First-principles data

Q: What does ωB97X-D3(BJ) give for the gas-phase addition CrO2Cl2 + H2O → CrO(OH)2Cl2?
A: The Δ‡S at 298 K and 1 bar (singlet PES, referenced to separated reactants) is -151.6 J/(mol K) and the zero-point vibrational energy contribution to the enthalpy of activation from separated reactants along the singlet path is -0.6 kJ mol⁻¹.

Q: What does DFT-HSE06 give for F_N in GaN (net spin moment: 1 μB for charge +1, 0 μB for charge 0) (remark: one charge is never the lowest (negative U); such values missed their lab check)?
A: The free-to-bound emission linewidth at 0 K (hole capture in charge state 0) is 0.44 eV.

Task: estimate the r2SCAN+rVV10 result for the reaction MoCl5 → MoCl4* + Cl* at a full inhibitor layer of 3-hexyne (bound by hexyne → C6H9* + ½ H2; 3.2 per nm²), less one molecule per cell, on bare Ru(0001) (1.57 nm² cell) (remark: an unconfirmed saddle).
Answer: QTAIM charge of the reacting Ru atom at the transition state 0.13 e, QTAIM charge of the reacting Mo atom at the transition state 1.45 e and QTAIM charge of the reacting Cl atom at the transition state -0.51 e

Task: estimate the RPBE on rescaled PBEsol geometries result for Mo(320) (space group Im-3m, #229) (non-reconstructed, misoriented from the (110) plane) (remark: not checked against measurements).
Answer: γ_surf 2.86 J/m2
As measured, Mo (Im-3m) has a mean surface energy of 1.96 J/m² (solid-vapor, at the melting point).

Q: What does DFT-r2SCAN give for Mo migration by the vacancy mechanism in HfN (space group Fm-3m) (on Hf's site, paired with a vacancy of Hf)?
A: The Bader charge on Mo at the saddle point is 0.87 e, the magnetic moment of Mo at the transition state is 1.40 Bohr magnetons, the relaxation volume at the saddle point is 4.7 Å3 and the shortest Mo-N interatomic distance at the saddle point is 1.95 angstrom.

Q: What does DFT-HSE06 give for Ti_Si in β-Si3N4 (charge -1, spin 1/2, about Cs symmetry, nucleus: Ti with 4 N at 1.93 to 1.99 Å, part of the defect and with the most spin) (remark: transition-metal guests' couplings missed their lab check; much of the isotropic part may be the PAW potential's error; the orbital term is left out, and may be large)?
A: The ⁴⁷Ti principal hyperfine coupling constant (smallest in magnitude) is 3.92 MHz, the principal value of A(⁴⁷Ti) with the second-largest magnitude is 47.1 MHz, the principal titanium-47 hyperfine parameter of greatest magnitude is 52.7 MHz and the core contribution to A_iso(⁴⁷Ti) is 53.4 MHz.

Task: estimate the one-shot HSE06 on r2SCAN+rVV10 orbitals and geometries result for an unsupported slab model of β-Ga2O3(001) built from 6 cation layers of the C2/m crystal (-2% biaxially strained bare slab, indexed to a 12.2 × 3.0 × 5.8 Å cell) (remark: not checked against measurements).
Answer: γ_surf (mean of both faces, relative to the equally strained crystal) 1.62 J/m2, energy relative to the bulk β (C2/m) phase without strain 328.3 meV per cation and energy of the equally strained crystal that it was cut from relative to the bulk β (C2/m) phase without strain 27.6 meV per cation

Q: What does DFT-r2SCAN give for Zn_In in bixbyite In2O3 (space group Ia-3, #206) (q = -1, In site (6 × O, 2.18 Å)) (remark: such values missed their lab check, which had only other elements)?
A: The initial-state In 3d core-level binding-energy shift relative to the perfect crystal, averaged over 6 atoms 3.3 Å from the defect center is -0.43 eV and the initial-state In 3d core-level binding-energy shift relative to the perfect crystal, averaged over 3 atoms 3.8 Å from the defect center is -0.33 eV.

Q: What does DFT-HSE06 give for interstitial H near the interfaces of HfO2 on an interfacial SiO2 layer on Si(110) (1.7 Å into the amorphous SiO2 from interface 4, the lower (110) face of Si against SiO2, bonded to 1 O at charge +1, bonded to 2 Hf at charge -1, Fermi level at the VBM of Si, against H2 molecules) (remark: one site in one model; its depth differs with its charge; not checked against measurements)?
A: The E_f (q = -1) is 2.23 eV.

Q: What does PBEsol on r2SCAN geometries give for cadmium replacing boron at the intrinsic stacking fault on the (111) plane in BN (space group F-43m, #216) (defect charge of -1) (remark: not checked against measurements)?
A: The dopant segregation energy at the site closest to the fault plane, taken from the side of the polar fault with the lower dopant energy, negative values meaning segregation is favored is -0.495 eV.

Q: What does transition-state theory on CCSD(T)//PBE0-D3(BJ) give for the gas-phase reaction InH2(OSiMe3) → InH + SiMe3(OH) (remark: not checked against measurements)?
A: The base-10 logarithm of the high-pressure limiting rate constant (in s⁻¹) at 200 °C is -6.7, the base-10 logarithm of the high-pressure limiting rate constant (in s⁻¹) at 300 °C is -3.1 and the base-10 logarithm of the high-pressure limiting rate constant (in s⁻¹) at 400 °C is -0.6.

Q: What does DFT-r2SCAN give for an In atom (neighbours O at 2.07, 2.10, 2.11, 2.19 and 2.23 Å; nearest metal In at 3.22 Å; 2.44 Å from the defect) at interstitial H (charge +1; as a hydroxyl; nearest metals In at 2.4 Å, Ga at 2.6 Å, In at 2.7 Å, In at 2.9 Å and Ga at 3.2 Å) in non-crystalline In-Ga oxide of metal composition In:Ga = 3:1 (remark: not checked against measurements; a learned potential made the glass; without the cell's charged background, about 0.2 eV higher per unit of positive charge; with the core hole its sign may differ)?
A: The initial-state In 1s core-level binding energy shift relative to the In average in the defect-free film is 0.68 eV and the initial-state contribution to the In 1s binding energy shift, referenced to the same atom with no defect present is 0.32 eV.

Task: estimate the PBEsol ΔSCF on r2SCAN+rVV10 geometries result for a Zn atom (bonded to 2 C, and to O of the surface) of intact adsorbed ZnEt2 on bare MgO(100) (coverage 0.71 per nm²) (remark: its lab check passed, but had no case like this; its calibration, in a metal, may not carry over).
Answer: Zn 2p3/2 core-level binding energy (CLBE, from the surface's pre-adsorption vacuum level, aligned to one measured peak) 1026.16 eV

Task: estimate the ωB97M-V//r2SCAN+rVV10 result for the reaction Ru(acac)2(CO)2 → Ru(acac)2(CO)* + CO (Ru(acac)2(CO)2 = bis(acetylacetonato)dicarbonylruthenium) at a full inhibitor layer of bis(dimethylamino)dimethylsilane (bound by SiMe2(NMe2)2 + H* → SiC4H12N* + C2H7N; 2.1 per nm²) on amorphous SiO2 with 4.1 OH per nm² (1.45 nm² cell) (remark: not checked against measurements; one patch of a glass that a learned potential made; the slab has a lower form).
Answer: transition-state energy relative to the separated reactants 1.08 eV, E_a from the adsorbed state 1.95 eV, shift of the transition-state energy by the inhibitor, inhibited less uninhibited surface, each at its best site 0.72 eV, ΔE, separated reactants → adsorbed products 0.57 eV and ΔE, separated reactants → separated products 0.56 eV

Task: estimate the ωB97X-D3(BJ) result for gaseous MoH2F3⁻ (triplet, anion of: trifluorodihydridomolybdenum).
Answer: smallest angle subtended at molybdenum by its fluorine and hydrogen neighbours 87 °, largest ∠F–Mo–H 158 ° and θ_H-Mo-H 84 °

Task: estimate the DFT-r2SCAN result for Zn migration by the interstitial mechanism in hexagonal La2O3 (space group P-3m1) (path: the lowest for long-range travel within one plane, charge 0) (remark: not checked against measurements).
Answer: migration energy 1.01 eV, pressure derivative of the migration barrier, dE_m/dP 23.1 Å3, strain derivative of the migration barrier for biaxial strain in the (001) plane (tensile positive) 151 meV/%, lower limit over orientations of the slope of hopping barrier versus tensile strain, uniaxial loading along [100] -23 meV/% and highest change in migration barrier per unit tensile strain over all orientations, uniaxial stress along [100] 102 meV/%

Q: What does DFT (LDA) give for wurtzite Al0.75Sc0.25N containing 16.7 at.% lanthanum relative to total cations ((0001) film, +3% epitaxial strain, one Al28Sc12La8N48 SQS supercell) (remark: not checked against measurements)?
A: The open-circuit longitudinal sound velocity along the c axis is 7.09 km s⁻¹.

Task: estimate the r2SCAN+rVV10 result for the band of the Si-H stretch of SiH bonded to Ge and two Si (one mode per cell) at the reacting site after the step SiH3CH3(g) → SiH2CH3* + H* (at the two atoms of one dimer (bare Si and bare Ge)) on clean Si(001)-2×1 (2.4 nm² cell) (remark: the product may have lower forms).
Answer: mean bond length ⟨r⟩ of the stretching bonds 1.492 angstrom and interatomic force constant along the bond axis, from the Cartesian Hessian 16.1 eV/Å²

Task: estimate the transition-state theory on r2SCAN+rVV10 result for the reaction [C4H9S]* + SiH3(NiPr2) → NiPr2* + [C4H9S]SiH3 (SiH3(NiPr2) = (diisopropylamino)silane) at a full inhibitor layer of butanethiol (bound by BuSH → C4H9S* + ½ H2; 6.1 per nm²) on clean (111) surface of copper (1.48 nm² slab cell, gas phase at 10 Pa) (remark: not checked against measurements; a surface atom is drawn up, over an unknown barrier; an inhibitor lifts off the surface, over an unknown barrier; from a constrained structure, not a true saddle; the final products' energy is unknown; with estimated vibrations).
Answer: log10 of the site-normalized net reaction rate in s⁻¹ at 150 °C, with competing channels neglected -44.2, log10 of the site-normalized net reaction rate in s⁻¹ at 250 °C, with competing channels neglected -36.0 and log10 of the site-normalized net reaction rate in s⁻¹ at 350 °C, with competing channels neglected -30.4

Task: estimate the dielectric-dependent range-separated hybrid r2SCAN result for Li adsorbed on free-standing single-layer 2H-MoSe2 (remark: a charge is only barely stable).
Answer: q at E_F = E_VBM + E_g/2 1 e, q_max (stable charge states) 1 e and most negative stable charge state -1 e

Task: estimate the r2SCAN+rVV10 result for polar orthorhombic (Pca21) HfO2 (biaxial strain +1% in the (111) film plane, domain-wall-free polarization switching through the t-phase).
Answer: mean anion shift relative to the cation sublattice 0.555 angstrom and effective charge of an anion over its travel -1.94 e

Task: estimate the r2SCAN+rVV10//rev-vdW-DF2 result for the dissociation of adsorbed SiFCH3 into adsorbed CH3 and SiF on the Si-terminated NiSi2(111) surface (remark: the same calculation in rev-vdW-DF2 missed its lab check).
Answer: activation energy (E_a) relative to the adsorbed reactant state 1.23 eV

Q: What does DFT-r2SCAN give for interstitial N at the coincidence interface of RuAl(110) with Ti-terminated TiN(111) (one solute atom per 1.64 nm², matched at 13:21 surface cells, rotated by 11.3°, TiN strained by 1.7% and -1.2%) (remark: this method missed its lab check; an idealized interface, with no sites tried inside the TiN; the conductor would break within itself first)?
A: The ΔW_sep per solute atom (Rice-Wang), solute on the RuAl fracture surface, negative for embrittlement is 0.93 eV and the change in ideal work of separation per unit area on solute segregation, solute remaining on the RuAl surface is 0.09 J/m2.

Q: What does DFT-r2SCAN give for a Zn atom (bonded to 4 O; 3.64 Å from the defect) at an O vacancy (charge 0; the missing O was bonded to 1 In and 3 Zn; nearest metals Zn at 1.4 Å, Zn at 1.8 Å, In at 2.0 Å, Zn at 2.5 Å and Zn at 3.1 Å) in amorphous In-Zn oxide (In:Zn = 1:3) (remark: not checked against measurements; a learned potential made the glass; the structure isn't a minimum in HSE06; with the core hole its sign may differ)?
A: The initial-state Zn 1s core-level binding energy shift relative to the Zn average in the defect-free film is -0.10 eV and the initial-state contribution to the Zn 1s binding energy shift, referenced to the same atom with no defect present is -0.10 eV.

Task: estimate the PBEsol + non-self-consistent spin-orbit coupling on rescaled r2SCAN geometries result for a free-standing wire, 0.48 nm across and running along [2-1-10], of TaSi2 (space group P6222, #180) (6 atoms/cell, cell formula Ta2Si4) (remark: partly reconstructed from the ideal cut).
Answer: smearing-broadened DOS(E_F) for an in-gap Fermi level 0.338 states/(eV atom)

Task: estimate the ωB97M-V//ωB97X-D3(BJ) result for the gas-phase dissociation SiCl(NMe2)2⁻ → Si(NMe2)2 + Cl⁻ (remark: not checked against measurements).
Answer: D(0 K) 0.96 eV

Q: What does harmonic transition-state theory on rev-vdW-DF2 give for the reaction CoH(tmeda)Cl* → Co(tmeda)Cl* + H* on Al/Co-terminated CoAl(110) (tmeda: tetramethylethylenediamine) (remark: this method missed its lab check on barriers)?
A: The lg(k_rev/s⁻¹) at 300 °C, site-normalised, unit coverages is 10.4.

Task: estimate the HSE06+rVV10 on r2SCAN+rVV10 geometries result for single Ir atom on unsupported 1H-phase MoSe2 monolayer with one substitutional O at an upper-face Se site (remark: the same calculation in r2SCAN+rVV10 missed its lab check).
Answer: binding strength at the deepest site, measured from the isolated atom (positive if bound) 3.44 eV, E_TS − E_free atom for penetration through the sheet -2.03 eV, energy change from an adatom on the pristine sheet to the most stable site -0.63 eV and energy change from an adatom on the pristine sheet to the transition state for crossing the sheet 0.78 eV

Task: estimate the r2SCAN-D4//ωB97X-D3(BJ) result for the gas-phase dissociative electron attachment e⁻ + MoCpH → MoCp + H⁻ (remark: not checked against measurements; a ground state's spin is unsure).
Answer: thermochemical reaction threshold ΔE(0 K) 2.30 eV

Task: estimate the DFT-HSE06 result for Ta3Ga2 (space group P4/mbm, #127) (r2SCAN-relaxed structure).
Answer: Fermi velocity averaged over the Fermi surface 6.80 ×10⁵ m/s

Q: What does DFT-HSE06 give for O-site Cl in amorphous Ga-Zn mixed oxide ([Ga]:[Zn] = 1:5) (mean over 3 sites with 4 Zn around the defect's anion, Fermi level at the conduction band minimum, against ½Cl2 and ½O2) (remark: a learned potential made the glass; not checked against measurements; some of its traps are shallow in r2SCAN, and may ionise in a larger cell)?
A: The E_f (q = -1) is 2.64 eV.

Q: What does RPA@PBEsol//r2SCAN+rVV10 give for the reaction 1/2 H2(g) → H(surface) on initially clean Ge(100)-p(2×2) with buckled dimers after adsorption of 6.3 H atoms per nm² (surface unit cell of 1.28 nm²) (remark: r2SCAN+rVV10 missed its lab check on metals)?
A: The mean energy change of the reaction on going from zero to this coverage is -0.56 eV.